{"formula": "a-SiO2 surface with an areal OH density of 4.1 × 10¹⁴ cm⁻²", "case": "reaction O-H* + InMe3 → O-InMe2* + CH4 (first ligand exchange), periodic cell with a 1.45 nm² cross section", "xc": "rev-vdW-DF2//r²SCAN+rVV10", "remark": "not checked against measurements; one patch of a glass that a learned potential made", "adsorption energy before reaction (negative if bound) [eV]": -0.68, "reaction energy (from the separated reactants to the separated products) [eV]": -1.86, "reaction energy (from the separated reactants to the adsorbed products, before desorption) [eV]": -1.94, "desorption energy of the gaseous product [eV]": 0.08}